| formula | system | functional | remark | anharmonic vibrational frequency in the Morse approximation [cm^-1] |
|---|---|---|---|---|
| amorphous SiO2 surface carrying 4.1 × 10¹⁴ OH/cm² | band of the O-H stretch of hydrogen-bonded OH bonded to Si (the highest in wavenumber of 3 such; one mode per cell) at the reacting site after the step O-H* + SiMe3(NMe2) → O-SiMe2(NMe2)* + CH4, supercell cross-section 1.5 nm² | r2SCAN+rVV10 | such values missed their lab check in r2SCAN+rVV10; one small patch, and a learned potential made the glass; noisy force constants; the product may have lower forms; rough for a hydrogen-bonded group | 3172 |
| hydroxylated rutile SnO2(110), with 4.7 terminal OH and 4.7 bridging OH per nm² | band of the O-H stretch of hydrogen-bonded OH bonded to two Sn (6 modes per cell), 1.3 nm² cell | r2SCAN+rVV10 | such values missed their lab check in r2SCAN+rVV10; rough for a hydrogen-bonded group | 2617 |